Calculated properties

compound & system & method & remark & shortest cell edge in the pseudocubic setting [Å] & intermediate pseudocubic lattice parameter [Å] & largest pseudocubic lattice parameter [Å] \\
\hline
HfO$_2$ in the tetragonal P42/nmc structure with Ba replacing 6.25% of the cations, charge-balanced by vacancies on 3.12% of the O sites & Hf$_{30}$Ba$_2$O$_{62}$ SQS supercell, one configuration, matched to the polar phase's (111) plane at 0% biaxial strain, own lowest-energy orientation & LDA & not checked against measurements; the tetragonal cell is distorted, and is tetragonal only on average & 5.040 & 5.106 & 5.126 \\